When 2H-WS2 in P6_3/mmc, #194 ([11-20], [0001] shear strain component = +2.25%) is calculated with rev-vdW-DF2, the energy relative to the unstrained cell is 0.461 meV/atom and the shear stress is 0.355 GPa. When Mo4GeC2Sb in P-6m2 is calculated with optB88-vdW, the density of states within about 0.2 eV of the Fermi level is 0.590 states/eV per atom. We ran WC on tetragonal Hf3Ru2Pd in P4/mmm, #123 and found that its density of states within about 0.2 eV of the Fermi level is 0.596 states/eV per atom. When ZnPtAl5 in P4/mmm is calculated with DFT-r2SCAN, the energy of formation is -0.32 eV/atom. When B19 VPt is calculated with DFT (LDA) (remark: doubtful: the average over energy may be far from the value at the Fermi level itself, and can even change the other way), the density of states within about 0.2 eV of the Fermi level is 0.929 states/eV per atom. When monoclinic WAlO4 in C2/m, #12 is calculated with vdW-DF3-opt2, the computed band gap is 1.11 eV. We ran SevenNet-l3i5 (machine-learned potential) on rhombohedral CdZnAl4O8 in R3m, #160 and found that its energy of formation is -2.41 eV/atom. We ran DFT-PBEsol on ZrCo2BSi in I4mm and found that its lowest optical phonon at the zone centre (negative if imaginary) is 170.7 cm⁻¹, its resistivity from phonons at 300 K (in the basal plane) is 24.91 μΩ cm, its resistivity from phonons at 300 K (along c) is 10.32 μΩ cm, its electron-phonon coupling constant λ is 0.273 and its electrons' mean free path at 300 K is 7.763 nm. We ran DFT-PBEsol on InGaP2 in R-3m and found that its computed band gap is 0.00 eV. Experiment gives InGaP2 (phase not stated) a band gap of 1.8 eV. When tetragonal YTaO4 in I-4m2, #119 is calculated with DFT-PBEsol, the computed band gap is 2.58 eV. When YTaO4 (phase not stated) is measured, the optical gap is 5.1 eV (undoped, absorption and luminescence spectra). We ran DFT-r2SCAN on AlBN2 in P-4m2 (+1% biaxial strain in the (001) plane) and found that its energy relative to the unstrained cell is 2.392 meV/atom and its mean in-plane stress, positive in tension is 5.176 GPa. When tetragonal BaAg2Si2 in I4/mmm, #139 is calculated with DFT-HSE06, the density of states within about 0.2 eV of the Fermi level is 0.317 states/eV per atom, the shear modulus (Hill average) is 41.83 GPa, the Young's modulus (Hill average) is 103.8 GPa, the elastic constant C11 is 113.8 GPa, the elastic constant C12 is 32.73 GPa and the elastic constant C13 is 47.87 GPa. When trigonal PtCu2Al2 in P3m1, #156 is calculated with DFT-PBEsol, the elastic constant C33 is 291.0 GPa, the elastic constant C44 is 48.37 GPa, the Poisson's ratio (Hill average) is 0.320, the longitudinal speed of sound in a polycrystal is 5.009 km/s, the transverse speed of sound in a polycrystal is 2.578 km/s and the elastic Debye temperature is 352.3 K. When rhombohedral RhPdO2 in R-3m, #166 is calculated with PBEsol+DMFT, the largest lasting moment of a d shell in the paramagnet is 0.131 μB, the largest instantaneous moment of a d shell is 1.033 μB and the mass enhancement of the quasiparticles is 1.309. When monoclinic Cs2KSc3Te6 in C2/m, #12 is calculated with HISS, the computed band gap is 1.95 eV. We ran DFT-r2SCAN on rhombohedral BaHfBi2 in R-3m, #166 (under biaxial strain of +2% in the (0001) plane) (remark: without LO-TO splitting) and found that its top optical phonon is 119 cm-1.